Computed values

According to LDA, Ba substituting for Ti in TiO2-II (Pbcn) (1 in 16) (remark: doubtful: it includes the strain energy of another functional's geometry) has a substitution energy of 6.24 eV.

At the vdW-DF3-opt2 level, an antimony-on-tellurium substitution in AgCuGa₂Se₂Te₂ (C2) (1/10 substitution) (remark: doubtful: it includes the strain energy of another functional's geometry) shows a substitution energy of 0.87 eV.